{"compound": "BeS", "space_group": "No. 164", "system": "using the BeSe cell parameters", "method": "rVV10", "remark": "without LO-TO splitting", "ω_max(Γ) [cm⁻¹]": 482}
{"compound": "HfSnO3", "space_group": "No. 160", "system": "-1.5% (0001) biaxial strain", "method": "r²SCAN", "remark": "without LO-TO splitting", "ω_max(Γ) [cm⁻¹]": 628}